formula	space group	case	method	remark	result
hydroxylated monoclinic HfO2(-111), with 2.3 terminal OH and 2.3 bridging OH per nm²	-	surface Hf atom (bonded to 7 O; 1.8 Å below the adsorbate-free surface's top heavy atom) beside reacted HBr (split into Br (on Hf) and H (on O)), coverage 0.76 per nm²	HSE06 ΔSCF on r²SCAN+rVV10 geometries	its lab check passed, but had no case like this; its calibration, in a metal, may not carry over; other products may be lower; less sure for a transition metal in a compound	Hf 4f7/2 binding energy (referenced to the vacuum level of the adsorbate-free surface, calibrated to one measured line) 21.48 eV
tetragonal (P42/nmc) HfO2 with Sn on 6.25% of the cation sites	-	stress-free, one quasi-random Hf30Sn2O64 cell	HSE	not checked against measurements; the tetragonal cell is distorted, and is tetragonal only on average	smallest of the three pseudocubic lattice parameters 5.072 angstrom; intermediate pseudocubic lattice parameter 5.085 angstrom; longest cell edge in the pseudocubic setting 5.221 angstrom
rutile SnO<sub>2</sub>	P4<sub>2</sub>/mnm, #136	N<sub>O</sub>-V<sub>O</sub> complex, lowest-energy configuration for each charge state	r²SCAN	the supercell may bias an open shell's anisotropy; not checked against measurements	lowest eigenvalue of the elastic dipole tensor in charge state +2, with the Fermi level at the VBM (positive for lattice expansion) -4.7 eV; second-largest principal value of the elastic dipole tensor P<sub>ij</sub> at q = +2 with the Fermi level at the valence band edge (positive sign for expansion) 10.2 eV; largest principal value of the elastic dipole tensor in charge state +2 with the Fermi level at the VBM (positive for lattice expansion) 11.7 eV
OH/H<sub>2</sub>O-terminated GaN(0001) (3:1 ratio, all surface Ga atoms capped)	-	band of the bend of OH bonded to Ga (mixed with the wag of OH2 bonded to Ga; the higher in wavenumber of 2 such; 7 modes per cell), computational cell 1.0 nm² in area	rev-vdW-DF2	the slab has an unscreened polarization field	intensity-weighted mean harmonic frequency 968 cm-1
gas-phase dissociation W(NtBu) → W + NtBu	-	-	ωB97M-V//ωB97X-D3(BJ)	not checked against measurements; a ground state's spin is unsure	bond cleavage energy at 0 K 5.36 eV
amorphous InGaZnO4	-	O atom (bonded to 2 In and 2 Ga; 3.12 Å from the defect) at an O vacancy holding one H (charge +1; as H on metal; the missing O was bonded to 3 In and 1 Zn; nearest metals Zn at 1.8 Å, In at 2.2 Å, In at 2.3 Å, In at 2.5 Å and Zn at 3.0 Å)	HSE06 on r²SCAN geometries	such values missed their lab check; a learned potential made the glass	electric quadrupole coupling constant C_Q of the O-17 nucleus 3.16 MHz
diamond cubic Si	-	V<sub>Si</sub>-F<sub>i</sub> complex, charge 0, spin 1/2, about Cs symmetry, nucleus: Si with 3 Si at 2.35 to 2.48 Å, 3.84 Å from the atom with the most spin, mean of 2 alike	DD-PBE0 on HSE06 geometries	the isotropic part lacks core polarization	Si-29 contact hyperfine constant -33.3 MHz; anisotropic ²⁹Si hyperfine constant b (A∥ = a + 2b) -1.61 MHz
pair of neutral Br and Hf atoms in vacuum	-	ΔE = E<sub>pair</sub> − ΣE_atom, lowest electronic state identified	scalar-relativistic LDA	not checked against measurements	interatomic potential at 0.35 Å 8620.2 eV; interatomic potential at 0.4 Å 5859.8 eV; interatomic potential at 0.45 Å 4122.5 eV; interatomic potential at 0.5 Å 2964.9 eV; interatomic potential at 0.6 Å 1556.1 eV; interatomic potential at 0.7 Å 861.1 eV
aqueous Si-Si cleavage reaction between HF and the SiH<sub>2</sub>(SiH<sub>3</sub>)-SiH<sub>3</sub> cluster model of silicon	-	3 extra explicit H2O, [etchant] = 1 M, direct route, no adduct	DLPNO-CCSD(T)/CBS//B3LYP-D4 plus ωB97M-V/SMD solvation	this method missed its lab check; the change with temperature is unreliable	log₁₀(k<sub>TST</sub>/s⁻¹) per bond (80 °C, [etchant] = 1 M) -5.8
monoclinic ZrO<sub>2</sub>	-	H<sub>O</sub>, Wyckoff 4e, neighbour shell 3 × Zr + 1 × O, d<sub>avg</sub> = 2.21 Å	r²SCAN	-	number of unpaired electrons (q = +1) 0.0; number of unpaired electrons (q = 0) 1; number of unpaired electrons (q = -1) 0.0
Pca2_1 Hf<sub>0.5</sub>Zr<sub>0.5</sub>O<sub>2</sub> (011) slab in vacuum (8 cation layers)	-	polar axis c, Hf and Zr in alternate planes, at +3% biaxial strain, with 1 × (OH⁻ added on the positive face and H⁺ added on the negative face) per 40 Å² cell	one-shot HSE06 on r²SCAN+rVV10 orbitals and geometries	not checked against measurements	surface formation energy (mean of both faces, relative to the equally strained crystal and free H2O at 0 K) 1.12 J m⁻²; energy relative to the bulk monoclinic (P21/c) phase without strain and free H2O at 0 K 473.9 meV per cation; energy of the corresponding bulk at the same strain with respect to unstrained monoclinic (P21/c) bulk 127.7 meV per cation
the gas-phase dissociative ionization e⁻ + RuOBr4 → RuBr4⁺ + O + 2 e⁻	-	-	CCSD(T)//ωB97X-D3(BJ)	not checked against measurements; some of this molecule's thresholds have a large triples correction	thermochemical threshold at 0 K 12.55 eV
rutile GeO<sub>2</sub>	P4<sub>2</sub>/mnm, #136	Co<sub>Ge</sub>, lowest-energy configuration for each charge state	HSE	not checked against measurements	ε(0/−) − E<sub>v</sub> 1.15 eV; pressure coefficient of the (0/-1) charge transition level with respect to the valence band edge 13 meV/GPa; pressure dependence of the (0/-1) level depth below E<sub>C</sub>, d(E<sub>C</sub> − E<sub>T</sub>)/dP 40 meV/GPa
NH<sub>2</sub>* → NH* + H* on the Si/Ti-terminated C54-TiSi<sub>2</sub>(131) surface (lattice parameters a < b < c)	-	-	harmonic transition-state theory on RPBE//rev-vdW-DF2	-	log10 k<sub>f</sub>(200 °C) in s⁻¹ 1.9; log10 k<sub>f</sub>(300 °C) in s⁻¹ 3.9; log10 k<sub>f</sub>(400 °C) in s⁻¹ 5.3; 300 °C reverse rate constant per site at unit coverages, log10(k/s⁻¹) 0.4
a-In–Ga–Zn–O with cation ratio In:Ga:Zn = 3:1:1	-	In atom (neighbours O at 2.11, 2.13, 2.14, 2.17 and 2.30 Å; nearest metal In at 3.19 Å; 4.36 Å from the defect) at an O vacancy (charge +1; the missing O was bonded to 2 In and 1 Ga; nearest metals In at 1.7 Å, Ga at 2.0 Å, In at 2.3 Å, In at 3.0 Å and In at 3.4 Å)	HSE06 on r²SCAN geometries	a learned potential made the glass; it may ionize in a larger cell; this form is never the stable one in HSE06	N<sub>s</sub>↑ − N<sub>s</sub>↓ in the atom's PAW sphere 0.004 electrons; on-site p spin magnetisation within the PAW radius 0.002 electrons; d component of the site-projected spin magnetisation (PAW sphere) 0.001 electrons
the gas-phase dissociative electron attachment e⁻ + GeH3(NH2) → GeH2(NH2) + H⁻	-	-	r²SCAN-D4//ωB97X-D3(BJ)	not checked against measurements	thermochemical threshold at 0 K 2.60 eV
clean Ru(0001) surface	-	reaction Ti(NMe2)4 → C8H23N4Ti* + H* (by C-H scission; Ti(NMe2)4 = tetrakis(dimethylamido)titanium) at a full inhibitor layer of butanethiol (bound by BuSH → C4H9S* + ½ H2; 5.7 per nm²), 1.57 nm² surface unit cell, gas-phase pressure of 10 Pa	transition-state theory on r²SCAN+rVV10	not checked against measurements; a surface atom is drawn up, over an unknown barrier; from a constrained structure, not a true saddle; the final products' energy is unknown; with estimated vibrations	base-10 logarithm of the per-site net rate in s⁻¹ at 150 °C, assuming no competing reactions -60.0; base-10 logarithm of the per-site net rate in s⁻¹ at 250 °C, assuming no competing reactions -49.8; base-10 logarithm of the per-site net rate in s⁻¹ at 350 °C, assuming no competing reactions -42.9
gaseous SbCl2(NCO)	-	name: dichloro(isocyanato)antimony	ωB97X-D3(BJ)	-	distance from the antimony centre to a ligand chlorine atom 2.326 angstrom; Sb-N internuclear distance 2.005 angstrom; Cl-Sb-Cl bond angle 96 deg; bond angle ∠(Cl–Sb–N) 97 deg
Cu substitutional at the Mo site of freestanding single-layer 2H-MoS<sub>2</sub>	-	-	HSE	such values missed their lab check	ε(+/0) − E<sub>v</sub> 0.30 eV; E<sub>c</sub> − ε(+/0) 1.93 eV; ε(+1/0) vs. vacuum -6.08 eV; ε(0/−) − E<sub>v</sub> 1.33 eV; E<sub>c</sub> − ε(0/−) 0.89 eV; ε(0/-1) vs. vacuum -5.05 eV
Hf(0001)/w-GaN(0001)/Hf(0001) junction in short circuit	-	8 cation planes thick, hcp Hf strained to fit the film, single domain, planes counted from the interface that the polarization points away from	r²SCAN+rVV10	not checked against measurements; an interface reacted	layer-projected DOS at the Fermi energy, cation layer 7 0.059 per eV per cation; layer-projected DOS at the Fermi energy, cation layer 8 0.18 per eV per cation
surface reaction WOBr<sub>4</sub>_ads → WOBr<sub>3</sub>_ads + Br_ads on single-crystal W(110)	-	-	optB88-vdW//rev-vdW-DF2	the same calculation in rev-vdW-DF2 missed its lab check; no saddle, as the path falls straight to the products; a reactant or product has no intact minimum	apparent barrier along the proposed path, referenced to the gas-phase reactant -5.30 eV
an O vacancy near the interface of Al2O3 on GaN(0001)	-	1.1 Å into the amorphous Al2O3 from interface 1, the Ga face, (0001), of GaN against Al2O3, total charge 0, reaction: the O vacancy + H2 → 2 H on its cations	r²SCAN	one path at one site in one model; not checked against measurements	forward activation energy 0.40 eV; E<sub>a</sub>,rev 1.83 eV; ΔE = E<sub>final</sub> − E<sub>initial</sub> -1.43 eV
beta-Si<sub>3</sub>N<sub>4</sub>	-	Pt<sub>i</sub>, charge -1, spin 1/2, about C3h symmetry, nucleus: Si with 4 N at 1.72 to 1.74 Å, 3.97 Å from the atom with the most spin, mean of 6 alike	PBEsol on HSE06 geometries	this charge is never the stable one	site spin magnetisation (Voronoi-cell integration) 0.003 electrons
H interstitial in an amorphous Ga-Zn mixed oxide (Ga:Zn = 1:5 by moles of metal)	-	charge state +1, H forms a hydroxyl on an O with three Zn neighbours (1.98, 2.07, 2.40 Å), nearest other O 1.91 Å from H	r²SCAN	a learned potential made the glass; this method's wavenumbers just missed their lab check	harmonic O-H stretching frequency 3492 cm-1; length of the O–H bond 0.977 angstrom; q<sub>Bader</sub>(H) 0.59 e